Calculated properties

LDA run on Ti4TaNb2Al9 (space group Pmmm) finished: density of states within about 0.4 eV of the Fermi energy = 0.619 states/eV per atom
PBEsol run on Fe3CoB4 (space group Amm2) finished: density of states within about 0.4 eV of the Fermi energy = 0.753 states/eV per atom, spin polarization near the Fermi level = -42.47 %, max. atomic spin moment m_s = 1.006 Bohr magnetons
PW91 run on VTaGeSi3 (space group P4mm) finished: density of states within about 0.4 eV of the Fermi energy = 0.360 states/eV per atom
PBEsol run on fcc Pd, substitutional copper impurity, x_Cu = 6.25% (remark: doubtful) finished: density of states within about 0.4 eV of the Fermi energy = 1.489 states/eV per atom
PBE run on CoPd3 (space group Pm-3m), neutral Pd-on-Co antisite, 32-atom cell finished: density of states within about 0.4 eV of the Fermi energy = 1.411 states/eV per atom, spin polarization near the Fermi level = -58.50 %, max. atomic spin moment m_s = 2.106 Bohr magnetons
optB88-vdW run on TiNbRh5Cu2Al5 (space group P4mm) finished: density of states within about 0.4 eV of the Fermi energy = 0.470 states/eV per atom
PBEsol run on Ti2NbTa2C5 (space group R3m), boron substituting for carbon (next to 3 Nb and 3 Ta), x_B = 20% finished: density of states within about 0.4 eV of the Fermi energy = 0.304 states/eV per atom
PBEsol run on RuAl2 (space group P4/mmm), gallium substituting for aluminum, substitution level 1/16 finished: density of states within about 0.4 eV of the Fermi energy = 0.371 states/eV per atom